DFT results

* Si (silicon), Au–N complex (Au$_{Si}$–N$_{Si}$), charge -1, spin 1/2, about Cs symmetry, nucleus: Si with 4 Si at 2.36 Å, 5.87 Å from the atom with the most spin, mean of 2 alike: DD-PBE0 on HSE06 geometries spin density integrated over the atom's Voronoi cell 0.015 electrons